Computed values

With LDA, we obtain for Ga3NPSb(11-20) surface (space group #156) (t_film = 3.7 Å) an electron affinity χ of 3.61 eV.
Calculations on a two-dimensional crystal of silver tricyanomethanide (space group #46) (1L nanosheet) with rVV10 yield an electron band mass of 2.58 m₀.
Calculations on Ir2Si (space group #62) with PBEsol yield a mean density of states in a window of roughly ±0.4 eV centred on E_F of 0.482 states/eV per atom.
With PBEsol, we obtain for ReLi2Br6 (space group #162) (remark: not the ground state) a magnetic moment of 0.33 μB per atom.
Calculations on C replacing N (7-fold site) in Sr3Li4Si2N6 (space group #12) (1 out of 18) with r2SCAN yield a cell parameter a of 6.145 Å, a unit cell dimension b of 9.669 Å, a c of 6.219 Å, a mean dopant–nearest-neighbour distance of 1.831 Å and a relative change in volume per atom of 1.091 %.
Calculations on neutral antisite Bi on the Sr sublattice in BiAu3Sr4 (space group #139) (calculated in a cell of 32 atoms) with r2SCAN yield a mean density of states in a window of roughly ±0.4 eV centred on E_F of 0.404 states/eV per atom.
Calculations on AlNiCoRu(100) surface (space group #119) (t_film = 5.4 Å) with PBEsol yield an E_vac − E_F of 4.76 eV.
With rev-vdW-DF2, we obtain for a neutral vacancy on the Sb sublattice (site 3 of 4) in a sheet of Sb4STe5 (20-atom cell, chemical potentials of the pure elements) (remark: doubtful: it includes the strain energy of another functional's geometry) an E_form of 1.92 eV.